Simulation summary

Formula	Symmetry	Case	Functional	Remark	Result
interstitial Mg in borosilicate glass at 4 B : 15 Si	-	net charge +1, Fermi energy at midgap, cell average over ground-state sites	HSE06 on r2SCAN geometries	not checked against measurements; the glass is a bond-switching model	solution energy referenced to the isolated Mg atom -0.95 eV
trigonal NTa$_{2}$	P-31m, #162	Bi replacing Ta, Δμ$_{i}$ ≤ 0 and vacancy E$_{f}$ ≥ 0 as the only bounds on the rich limits, no limits from other compounds	PBEsol on r2SCAN geometries	not checked against measurements	dissolution energy of Bi from bulk Bi (Ta-rich) 5.33 eV; dissolution energy of Bi from bulk Bi (N-rich) 3.74 eV
Pt interstitial in a-Si$_{2}$N$_{2}$O	-	net charge +2, Fermi energy at midgap, cell average over ground-state sites	r2SCAN+rVV10 on r2SCAN geometries	not checked against measurements; a learned potential made the glass; the guest binds to a flaw of the glass in some cells	incorporation energy with respect to bulk Pt 5.00 eV; solution energy referenced to the isolated Pt atom -1.11 eV
Hf$_{2}$Si$_{2}$O$_{5}$N$_{2}$ (amorphous)	-	one He atom, most stable site in a single supercell, center 2.75 Å from the nearest unperturbed host atom, shortest guest–host distance d(He–O) = 2.76 Å	PBE0-D3(BJ) on r2SCAN+rVV10 geometries	not checked against measurements; a learned potential made the glass	insertion energy (from the gas phase, negative when bound) -0.03 eV